| Formula | System | Functional | Remark | Result |
|---|---|---|---|---|
| AlGa3N4(010) (Cm) [wurtzite (11-20)] covered by Ti2O(10-10) (P-3m1) | - | r2SCAN+rVV10 | - | shortest nearest-neighbour distance across the interface 1.86 Å; interfacial dipole -0.33 eV |
| interface between Co3Ti and HfO2 | - | r2SCAN with HSE06 band edges | a learned potential made the glass; doubtful | hole barrier height 3.796 eV |
| bilayer Bi2TeSe2 | - | r2SCAN+rVV10 | this method failed a lab check: work of separation | energy per unit area required to separate the layers 0.297 J m-2 |
| Cs(110) (Im-3m) covered by MoP2(010) (Cmc21) | - | r2SCAN+rVV10 | - | work per unit area to separate the interface into two free surfaces 1.08 J m-2; shortest nearest-neighbour distance across the interface 3.37 Å; contact potential across the interface 2.81 eV |
| largely disordered Tl3Mg on amorphous Al2O3 with 2 O/nm² between them | - | r²SCAN | a learned potential made the glass | electrode work function (WF) after interface cleavage 4.212 eV; unrelaxed work of separation 2.216 J m-2 |
| Ru(0001) on Bi2O3(−101) (bismite structure) | - | r2SCAN+rVV10 | - | interfacial spacing d 1.96 Å |
| In2O3(110) (Ia-3) covered by Y2O3(110) (Ia-3) | - | r2SCAN+rVV10 | - | work per unit area to separate the interface into two free surfaces 3.05 J m-2; shortest nearest-neighbour distance across the interface 2.18 Å; interfacial dipole -1.65 eV |
| GaN(10-10) with an Y overlayer | - | r²SCAN | - | specific interfacial energy -2.21 J m-2 |
| Ba0.5Pb0.5Hf0.5Ge0.5O3/BaSnO3 heterojunction, pseudomorphic on Ca0.5Pb0.5ZrO3(001) | - | a dielectric-dependent hybrid + SOC | this method failed a lab check: barrier for electrons | conduction band offset of BaSnO3 with respect to Ba0.5Pb0.5Hf0.5Ge0.5O3 -1.896 eV |
| SrHfO3(001) (orthorhombic perovskite structure)/Ni(001) interface | - | r2SCAN+rVV10 with HSE06 band edges | - | electron barrier height 1.93 eV |
| AlInP2(112) (P-4m2) [zincblende (110)] covered by InGaAs2(112) (P-4m2) [zincblende (110)] | - | r2SCAN+rVV10 | - | reversible work per unit area to separate the interface into two free surfaces 1.74 J m-2; smallest atom-to-atom distance between the two slabs 2.38 Å; interfacial dipole -0.07 eV |
| Sr2TiO4(001) (I4/mmm) covered by TiN(100) (Fm-3m) | - | r2SCAN+rVV10 | this method failed a lab check: work of separation | work per unit area to separate the interface into two free surfaces 0.89 J m-2 |
| F as an interstitial at the interface of NiSi(100) on Si(111) | 1.3×10¹⁴ per cm² | r²SCAN | another sort of site lies lower; an idealized interface; this method failed its lab check | change in the conduction-band Schottky barrier with dopant segregation (doped − undoped) 0.08 eV |
| TiS3(001) (P21/m) covered by GeTe(11-20) (R3m) | - | r2SCAN+rVV10 | - | work per unit area to separate the interface into two free surfaces 0.31 J m-2; shortest nearest-neighbour distance across the interface 3.36 Å; interfacial dipole -0.29 eV |
| interface between crystalline HfNb and ZrO2 | - | r²SCAN | a learned potential made the glass; this method failed its lab check | effective work function 3.561 eV |
| oxygen interstitial at the ScSi(010)/Si(001) interface | 1.69×10¹⁴ per cm² | r²SCAN | an idealized interface; this method failed its lab check | E_rel of an interstitial in bulk Si vs. the main interface site 1.24 eV; interfacial interstitial energy relative to the main interface site 0.00 eV; ΔE (main interface site → interstitial site in bulk ScSi) 0.05 eV |
| La0.8Si0.2O1.6 on a 4H-SiC substrate | - | r2SCAN with hybrid band edges | a learned potential made the glass | valence-band offset ΔE_v (hole barrier) 1.796 eV |
| 6H-SiC(000-1) with a MgAg overlayer | - | r²SCAN | - | specific interfacial energy 2.06 J m-2 |
| Be0.8Al0.2O1.1 on a GaN substrate | - | dielectric-dependent PBE0 | a learned potential made the glass | calculated E_g (insulator) 8.000 eV |
| CaCO3(10−14) (calcite structure)/Hf(0001) interface | - | r2SCAN+rVV10 with HSE06 band edges | - | electron barrier height 2.69 eV |
| AgSb0.25Nb0.75O3/LaSc0.25Al0.75O3 heterojunction, pseudomorphic on SrTiO3(001) | - | a dielectric-dependent hybrid + SOC | this method failed a lab check: barrier for electrons | conduction band offset of LaSc0.25Al0.75O3 with respect to AgSb0.25Nb0.75O3 3.050 eV |
| MgS(100) (Fm-3m)/4H SiC(11-20) stack | - | r2SCAN+rVV10 with HSE06 band edges | - | valence band offset of MgS with respect to SiC -1.50 eV; conduction band offset of MgS with respect to SiC -0.81 eV |
| P6/mmm SrPd5(10-10) on Cmcm KCuO2(010) | - | r2SCAN+rVV10 | this method failed a lab check: work of separation | work per unit area to separate the interface into two free surfaces 0.90 J m-2 |
| TiSi2(111) (Fddd) contact on NiO(100) (Fm-3m) | - | r2SCAN+rVV10 with HSE06 band edges | this method failed a lab check: a barrier's change between two metals on one substrate | electron barrier height 2.34 eV; hole barrier height 2.29 eV |
| PdGe(001)/Ge(111) interface | - | r²SCAN | an idealized interface; this method failed its lab check | electron injection barrier at the contact 0.23 eV; SBH for holes 0.12 eV |
| NiAl on β-Ga2O3(100) | - | r2SCAN with HSE06 band edges | this method failed its lab check | electron barrier height 0.54 eV; hole barrier height 3.64 eV |
| Mo3Ga(100) (Pm-3n) contact on CdAs2O6(10-12) (P-31m) | - | r2SCAN+rVV10 with HSE06 band edges | this method failed a lab check: a barrier's change between two metals on one substrate | electron barrier height 0.45 eV; hole barrier height 3.77 eV |
| Cr(110) on ZnO(10−10) (wurtzite structure) | - | r2SCAN+rVV10 | this method failed a lab check: a work of adhesion's change between two substrates | reversible work per unit area to separate the interface into two free surfaces 2.29 J m-2; work of adhesion W_ad (at most 2γ_metal) 2.29 J m-2; θ_c 106 deg |
| HfO2(001) (P42/nmc)/BaSnO3(100) (Pm-3m) stack | - | r2SCAN+rVV10 with HSE06 band edges | - | valence band offset of HfO2 with respect to BaSnO3 -0.95 eV; conduction band offset of HfO2 with respect to BaSnO3 2.77 eV |
| β-Ga2O3(001) with a LaSe overlayer | - | r2SCAN with HSE06 band edges | this method failed its lab check | electron barrier height 0.13 eV; hole barrier height 4.05 eV |
| SiGe(110) with a Mg overlayer | - | r2SCAN with HSE06 band edges | - | electron barrier height 0.63 eV; hole barrier height 0.41 eV |
| CuSe2(101) (Pnnm) contact on RuAs2(101) (Pnnm) | - | r2SCAN+rVV10 with HSE06 band edges | this method failed a lab check: a barrier's change between two metals on one substrate | electron barrier height 0.58 eV; hole barrier height 0.42 eV |